Calculated properties

Q: What does r²SCAN give for Ti4Ga3 in P63/m?
A: The average partial charge on titanium by Bader partitioning is 0.80 e and the average partial charge on gallium by Bader partitioning is -1.07 e.

Task: estimate the r²SCAN result for Ga in P-1.
Answer: average partial charge on gallium by Bader partitioning 0.00 e

Q: What does r²SCAN give for tetragonal CeNiB4 in I4/mmm?
A: The worst-axis ρ0λ is 20.1 ×10⁻¹⁶ Ω m².

Q: What does r²SCAN give for orthorhombic ordered Ba0.5Sr1.5Sn in Pmc21?
A: The closest Sr–Sn contact distance is 3.32 Å and the closest Ba–Sn contact distance is 3.58 Å.

Q: What does r2SCAN+rVV10 give for rhombohedral Nb2CS2 in R-3m?
A: The interband part of Im ε(ω) at a photon energy of 0.5 eV is 46, the interband part of Im ε(ω) at a photon energy of 0.75 eV is 20, the interband part of Im ε(ω) at a photon energy of 1 eV is 6.5, the interband part of Im ε(ω) at a photon energy of 1.25 eV is 4.5, the interband part of Im ε(ω) at a photon energy of 1.5 eV is 4.0 and the interband part of Im ε(ω) at a photon energy of 2 eV is 5.6.

Task: estimate the r²SCAN result for tetragonal NbIn2 in P4/mmm.
Answer: bare conduction-electron plasma energy Ep 4.31 eV, smallest principal Drude plasma energy ħω_p 1.97 eV, lowest-energy plasmon 14.15 eV, solar energy absorption of an opaque layer 46 %, T_vis of a 10 nm film 24 % and hyperbolic bandwidth 0.21 eV

Q: What does r2SCAN+U shifted to the HSE06 gap give for Ca2CoWO6 in P21/c?
A: The long-wavelength index of refraction is 2.15, the electronic part of the relative permittivity (εel) is 4.63, the n(589 nm) is 2.23, the double refraction at long wavelengths is 0.030, the 589 nm birefringence is 0.037 and the Vd is 20.

Q: What does r²SCAN give for Sc2TiNiIr2Al3 in Amm2?
A: The worst-axis ρ0λ is 24.1 ×10⁻¹⁶ Ω m².

Task: estimate the r²SCAN result for orthorhombic Zn4Ga3Al4 in Amm2.
Answer: closest Zn–Al contact distance 2.63 Å, closest Zn–Zn contact distance 2.65 Å, closest Zn–Ga contact distance 2.70 Å and closest Ga–Ga contact distance 2.76 Å

Task: estimate the r2SCAN+rVV10 result for triclinic K2SnSe3 in P-1.
Answer: mean atoms-in-molecules (AIM) basin volume for K 22.5 Å³, mean atoms-in-molecules (AIM) basin volume for Sn 21.5 Å³ and mean atoms-in-molecules (AIM) basin volume for Se 42.9 Å³

Q: What does r²SCAN give for cubic Sc2CoCu in Fm-3m?
A: The highest spin moment in any atom-centred sphere is 1.35 μ_B.

Q: What does r²SCAN give for Y(TeO3)Cl in Pnma?
A: The number of 4d electrons per yttrium atom in filled states is 1.2, the barycentre of the filled part of the Y 4d band referenced to the valence band edge Ev is -2.45 eV, the number of 5s electrons per tellurium atom in filled states is 1.3, the barycentre of the filled part of the Te 5s band referenced to the valence band edge Ev is -7.51 eV, the number of 5p electrons per tellurium atom in filled states is 1.9 and the barycentre of the filled part of the Te 5p band referenced to the valence band edge Ev is -3.67 eV.

Q: What does r²SCAN give for monoclinic SmZrF7 in P21?
A: The mean atoms-in-molecules (AIM) basin volume for Sm is 14.6 Å³, the mean atoms-in-molecules (AIM) basin volume for Zr is 9.9 Å³ and the mean atoms-in-molecules (AIM) basin volume for F is 16.0 Å³.

Task: estimate the r2SCAN+U+rVV10 result for trigonal CsDyMnCl6 in P312.
Answer: effective hole mass parallel to the ab plane 10 m0 and mh* (∥ c) 17 m0

Q: What does r²SCAN give for tetragonal UNF in P4/nmm?
A: The mean atoms-in-molecules (AIM) basin volume for U is 17.7 Å³, the mean atoms-in-molecules (AIM) basin volume for N is 13.4 Å³ and the mean atoms-in-molecules (AIM) basin volume for F is 13.0 Å³.

Task: estimate the r²SCAN result for orthorhombic SrCuZn2Al in Imm2.
Answer: interband part of Im ε(ω) at a photon energy of 3 eV 6.9 and interband part of Im ε(ω) at a photon energy of 5 eV 4.4